DFT results

With LAK on r2SCAN geometries, we obtain for a Zn atom (bonded to 4 O; 1.72 Å from the defect) at an O vacancy (charge +2; the missing O was bonded to 2 In and 2 Zn; nearest metals Zn at 1.7 Å, In at 2.2 Å, In at 2.3 Å, Zn at 2.9 Å and Zn at 3.2 Å) in indium zinc oxide (amorphous, 1 In per 2 Zn) (remark: such values missed their lab check; a learned potential made the glass) a zinc-67 quadrupolar coupling C_Q of -13.8 MHz.

With HSE06 hybrid DFT, we obtain for an N vacancy near the interface of SiO2 on Si3N4 (model 2) (site in the amorphous Si$_3$N$_4$ film, 6.3 Å off interface 2, CN = 3 (Si)) (remark: one site in one model; the glass itself may hold the carrier; the defect moves or rebonds away from this site; not converged with the cell's size; this method missed its lab check; includes rebonding) a configuration coordinate displacement ΔQ for the -1/-3 transition of 7.9 amu^½ Å.